First-principles data

We ran r²SCAN ΔSCF on r²SCAN+rVV10 geometries on a surface Zr atom (bonded to 6 O; 1.4 Å below the adsorbate-free surface's top heavy atom) beside intact adsorbed EtCOOH on surface-hydroxylated m-ZrO2(-111) (4.5 OH_br/nm²) (surface concentration Γ = 0.75 nm⁻²) (remark: its lab check passed, but had no case like this; at best metastable, as a reacted form is lower; a bond of the surface opens; less sure for a transition metal in a compound) and found that its EB(Zr 3d5/2) − EB(substrate Zr 3d5/2) is 0.30 eV, its initial-state component of the Zr 3d5/2 binding energy shift with respect to the substrate line is 0.20 eV and its final-state component of the Zr 3d5/2 CLS (referenced to the substrate line) is 0.10 eV.
When a Zr atom (bonded to 4 N, and to Cu of the surface) of intact adsorbed Zr(NMe2)4 on pristine Cu(111) (surface concentration Γ = 0.67 nm⁻²) is calculated with RPBE ΔSCF on r²SCAN+rVV10 geometries (remark: not checked against measurements; less sure for a transition metal in a compound), the core-level Zr 3d5/2 binding-energy shift (relative to Zr bonded to 4 N in gaseous Zr(NMe2)4, after adding the adsorbate-free surface's work function) is -0.15 eV.
When a Zr atom (in C6H18N3Zr; bonded to 3 N, and to 3 O of the surface) of the adsorbed product of the step O-H* + Zr(NMe2)4 → O-Zr(NMe2)3* + HNMe2 on hydroxylated hexagonal La2O3(0001), with 10.0 OH per nm² (coverage 0.83 per nm²) is calculated with r²SCAN ΔSCF on r²SCAN+rVV10 geometries (remark: not checked against measurements; one of several forms of this termination; the surface is metastable, as it has a lower form; the product may have lower forms; a little less sure, as it converged slowly; less sure for a transition metal in a compound), the Zr 3d5/2 core-level shift vs. Zr bonded to 4 N in gas-phase Zr(NMe2)4 is -1.27 eV and the final-state (screening) part of the Zr 3d5/2 shift (relative to Zr bonded to 4 N in gaseous Zr(NMe2)4) is -0.78 eV.